tetragonal SrTiO₃, Zn-on-Ti substitution, M_tot = 1 μ_B at q = -1, M_tot = 0 μ_B at q = -2; HISS (remark: one charge is never the lowest (negative U); depends on the cell's size; may include a distortion of the host itself; such values missed their lab check); E_em^vert (e⁻ capture, initial q = -1): 1.87 eV; E_abs for hole photoemission to the valence band from q = -1 (vertical): 2.18 eV
BHN(C(CH3)(NCH3))(CH3) adsorbed on Ru(10-11); r²SCAN+rVV10//rev-vdW-DF2 (remark: the same calculation in rev-vdW-DF2 missed its lab check; some starts fell apart, so it may be short-lived); formation energy relative to BH₃(g), NH₃(g), CH₄(g) and H₂(g): -0.15 eV
a regular As-As bond with added 2 F near the interface of Al2O3 on As-terminated GaAs(001), 1.0 Å into the GaAs from interface 1, the upper As-terminated (001) face of GaAs against Al2O3; HSE06 (remark: one site in one model; the passivant doesn't stay bonded at the defect; the defect moves or rebonds away from this site); total spin magnetic moment (q = -2): 0.00 Bohr magnetons
3C-SiC (No. 216), Rh-on-Si substitution, 3C polytype, charge -1, spin 1, about Cs symmetry, nucleus: C with 3 Si at 1.84 to 1.87 Å and 1 Rh at 2.02 Å, 2.02 Å from the atom with the most spin, the higher in isotropic coupling's size of 2 such; HSE06 (remark: the ground state is unsure); ¹³C Fermi contact term a: 3.23 MHz; dipolar part of the ¹³C hyperfine interaction, (A∥ − A_iso)/2: 4.90 MHz; net spin within the atom's Voronoi cell: 0.127 electrons; s-orbital spin population in the atom's PAW sphere: 0.003 electrons; p contribution to the site's PAW-sphere spin magnetisation: 0.052 electrons